Calculated properties

CaRu4Sn6 [No. 121], (001) face, 9.8 Å film; HSE06; mean density of states in a window of roughly ±0.2 eV centred on EF: 0.441 states/eV per atom
Mg4Ag5Bi [No. 123], (110) face, 4.8 Å film; PBEsol (remark: doubtful); mean density of states in a window of roughly ±0.2 eV centred on EF: 0.409 states/eV per atom
Ca2Pd3Sb [P63/mmc], (10-10) surface, 14.5 Å film; r2SCAN; mean density of states in a window of roughly ±0.2 eV centred on EF: 0.492 states/eV per atom
AgGaTe2 (silver gallium telluride) [No. 160]; PBEsol; mean density of states in a window of roughly ±0.2 eV centred on EF: 0.252 states/eV per atom; Fermi velocity averaged over the Fermi surface: 3.607 10⁵ m/s
MgPdAuZn, thin (110)-oriented layer, about 13 Å thick, with Pt for the outermost Au; BEEF-vdW; mean density of states in a window of roughly ±0.2 eV centred on EF: 0.364 states/eV per atom
CaBi [No. 194], (10-10) face, 12.6 Å film; SG4 (remark: doubtful); mean density of states in a window of roughly ±0.2 eV centred on EF: 0.371 states/eV per atom
Ti8C2N3 [No. 12], (110) face, 15.3 Å film; HSE06; mean density of states in a window of roughly ±0.2 eV centred on EF: 0.427 states/eV per atom
Ba5Ag [No. 123]; BEEF-vdW; mean density of states in a window of roughly ±0.2 eV centred on EF: 1.450 states/eV per atom
CaLa4Y [No. 123], (101) face, 10.7 Å film; HSEsol; mean density of states in a window of roughly ±0.2 eV centred on EF: 1.163 states/eV per atom
BaCa2Au2 [No. 36], (110) face, 8.3 Å film; mBEEF (remark: doubtful); mean density of states in a window of roughly ±0.2 eV centred on EF: 0.771 states/eV per atom
CoNi2Al4 [No. 166], (0001) face, 6.5 Å film; rev-vdW-DF2; mean density of states in a window of roughly ±0.2 eV centred on EF: 0.276 states/eV per atom
La6InSn2 [No. 189], (10-10) face, 22.6 Å film; HSE06; mean density of states in a window of roughly ±0.2 eV centred on EF: 1.064 states/eV per atom
Au6In3Sb2 [No. 14], (010) face, 11.3 Å film; r2SCAN (remark: doubtful); mean density of states in a window of roughly ±0.2 eV centred on EF: 0.298 states/eV per atom
SrZrPt2 [No. 123], (110) face, 4.8 Å film; r2SCAN+SOC; mean density of states in a window of roughly ±0.2 eV centred on EF: 0.636 states/eV per atom
Au2SnBi [No. 59], (100) face, 11.0 Å film; r2SCAN (remark: doubtful); mean density of states in a window of roughly ±0.2 eV centred on EF: 0.390 states/eV per atom
YPt2In, thin (010)-oriented layer, about 9 Å thick (on the ordered crystal's own axes); HISS; mean density of states in a window of roughly ±0.2 eV centred on EF: 0.330 states/eV per atom
Sr2Cu [I4/mmm], (100) surface, 9.5 Å film; mBEEF; mean density of states in a window of roughly ±0.2 eV centred on EF: 0.938 states/eV per atom
Ti2WCu [No. 123], (110) face, 4.5 Å film; HSE06; mean density of states in a window of roughly ±0.2 eV centred on EF: 0.641 states/eV per atom
Zr5TiZn6 [Cmmm], (010) surface, 13.8 Å film; r2SCAN; mean density of states in a window of roughly ±0.2 eV centred on EF: 0.601 states/eV per atom
Sc5As4S [No. 87], (100) face, 8.5 Å film; PBEsol; mean density of states in a window of roughly ±0.2 eV centred on EF: 0.300 states/eV per atom
Cu5Zn2Al, thin (100)-oriented layer, about 7 Å thick ({110} on the underlying tetragonal axes), with In for the outermost Al; HSE06 (remark: doubtful); mean density of states in a window of roughly ±0.2 eV centred on EF: 0.286 states/eV per atom
MgY6Ru5 [No. 71], (001) face, 21.6 Å film; PBEsol; mean density of states in a window of roughly ±0.2 eV centred on EF: 0.734 states/eV per atom
BaPd2Ge [No. 194], (11-20) face, 10.9 Å film; r2SCAN+D3(BJ)+SOC (remark: doubtful); mean density of states in a window of roughly ±0.2 eV centred on EF: 0.651 states/eV per atom
Pd2Au3Sn2 [No. 12], (100) face, 13.8 Å film; LDA; mean density of states in a window of roughly ±0.2 eV centred on EF: 0.276 states/eV per atom
Ba2CaTaO6 [C2/m], (010) surface, 5.9 Å film; HSE06; mean density of states in a window of roughly ±0.2 eV centred on EF: 0.696 states/eV per atom
Au8Ag [No. 139], (110) face, 18.3 Å film; r2SCAN+SOC (remark: doubtful); mean density of states in a window of roughly ±0.2 eV centred on EF: 0.251 states/eV per atom
Co3Si [Cmcm], (010) surface, 11.0 Å film; r2SCAN+rVV10; mean density of states in a window of roughly ±0.2 eV centred on EF: 0.618 states/eV per atom; spin polarization near the Fermi level: -42.97 %; maximum atom-resolved spin moment: 1.982 Bohr magnetons
VPd2NiGe2 [No. 11], (001) face, 14.4 Å film; PBEsol; mean density of states in a window of roughly ±0.2 eV centred on EF: 0.640 states/eV per atom; spin polarization near the Fermi level: 22.14 %; maximum atom-resolved spin moment: 1.727 Bohr magnetons
MgZr3Co2 [P4/mmm], (110) surface, 4.3 Å film; HSE06; mean density of states in a window of roughly ±0.2 eV centred on EF: 0.397 states/eV per atom; spin polarization near the Fermi level: -29.20 %; maximum atom-resolved spin moment: 1.466 Bohr magnetons
GdRu4Sn6 [No. 121], (001) face, 9.8 Å film; r2SCAN; mean density of states in a window of roughly ±0.2 eV centred on EF: 0.579 states/eV per atom; spin polarization near the Fermi level: -2.64 %; maximum atom-resolved spin moment: 6.861 Bohr magnetons
BaAg2GaGe [No. 129]; r2SCAN (remark: doubtful); mean density of states in a window of roughly ±0.2 eV centred on EF: 0.469 states/eV per atom
Sc3CP [Cmcm]; r2SCAN; mean density of states in a window of roughly ±0.2 eV centred on EF: 0.748 states/eV per atom